DFT results

DFT-r2SCAN predicts that the ordered Mg0.5Hg0.25Zn0.25S (11-20) surface [No. 156] (4.0 Å film) has an ionization energy of 6.5 eV.
HSE12s predicts that the (11-20) surface of francium lutetium selenide (FrLuSe2) [No. 166] (10.3 Å film) has a calculated minimum vertical band gap of 2.521 eV.
DFT-PBEsol predicts that a neutral Al-on-Mn antisite in CaMn4Al8 [I4/mmm] (26-atom cell) (remark: not the ground state; doubtful) has a mean outward relaxation of the nearest neighbours around the defect of 0.083 Å and a largest host-atom relaxation distance of 0.117 Å.
DFT-PBEsol predicts that the (1 0 0) surface of YNi2B2C (yttrium nickel borocarbide) [No. 139] (7.0 Å film) has a work function of 4.2 eV.
PBEsol+DMFT gives Nb_{Pt} in L12 Ni3Pt [No. 221] (1 in 8) a largest screened d-shell local moment in the paramagnetic phase of 0.296 Bohr magnetons and a largest instantaneous d-electron local moment of 1.743 Bohr magnetons.
DFT-r2SCAN predicts that the (10-10) surface of yttrium gold aluminum germanide (Y3AuAl3Ge2) [No. 189] (12.1 Å film) (remark: doubtful) has a density of states within about 0.2 eV of the Fermi energy of 0.440 states/eV per atom.
BEEF-vdW gives the (010) surface of BaPd2Al5 [Immm] (11.0 Å film) (remark: doubtful: it includes the strain energy of another functional's geometry) a surface formation energy of 1.2 J/m^2.
DFT-HSE06 gives Ga_{Zn} in ordered Cd0.25Hg0.5Zn0.25Te [No. 111] (1 in 4) a calculated maximum gap around the Fermi energy of 0.589 eV and a calculated energy of the lowest unoccupied state relative to the highest occupied state of 0.000 eV.
r2SCAN+D3(BJ) predicts that a two-dimensional (2D) nanosheet of ordered In0.5Al0.5Cl3 [No. 5] (4 layers) has a cleavage energy of 0.2 J/m^2.
DFT-PBEsol predicts that the V-Mo compound V8Mo [No. 139] has a softest optical mode frequency at q = 0 (negative if unstable) of 147.5 cm^-1.
DFT-PBEsol predicts that the (0 0 1) surface of Mn-Au-Ag compound MnAu2Ag6 [No. 12] (12.1 Å film) has a net magnetization of 0.5 Bohr magnetons per atom.
OFR2 predicts that tistarite (titanium sesquioxide) has a density of states within about 0.4 eV of the Fermi energy of 0.551 states/eV per atom.
DFT-r2SCAN predicts that ordered SrCu2As0.5Sb1.5 [No. 115] has a unit cell dimension a of 4.496 Å and a unit-cell parameter c of 10.63 Å.
DFT-r2SCAN gives the (1 0 1) surface of Hf-Nb-Ru compound Hf5NbRu4 [No. 123] (12.6 Å film) a work function of 3.8 eV.
DFT-PBEsol gives RbIn4I5 [I4/m] a bulk modulus B of 16 GPa.
DFT-PBEsol gives Al_{Ga} (14-fold site) in Ti-Nb-Ga compound Ti4NbGa3 [No. 139] (1 in 12) a ΔE_sub of 0.3 eV.